Computed values

[r2SCAN+rVV10//rev-vdW-DF2] HCO* → CH* + O* on Ru(10-15) (remark: the same calculation in rev-vdW-DF2 missed its lab check): activation energy from the adsorbed reactant = 0.53 eV